DFT results

HfTiSi4 [F222], (110) surface, 6.3 Å film by PBE => calculated Eg 0.00 eV
Al4P2AsSb [Pmm2] by GFN1-xTB (tight binding) => volume 22.2 Å^3/atom
Hf4Tl2Sn [Cmmm] by PBEsol => volume 21.6 Å^3/atom
tetragonal MoO6W [P4mm], neutral O self-interstitial (O(i)), 32 atoms per supercell by PBEsol => total spin moment per cell 2 μB, largest local magnetic moment (spin contribution) 1.052 μB
Al4P3As [Pm], neutral As vacancy (site 1 of 2), 32-atom cell by PBEsol (remark: doubtful) => calculated largest gap near EF 0.813 eV
2H-gallium monosulfide, nanosheet, 3L by HSE06@PBE => ionization energy 6.33 eV [experimental value: GaS (P63/mmc): ionisation energy 6.5 eV]
monoclinic Hf3SSe7Zr [Cm], nanosheet, 1 ML by PBE => effective mass of electrons 0.30 m_e
(111) germanium-I surface, H-terminated 13.1 Å slab by LDA => ionization energy 3.95 eV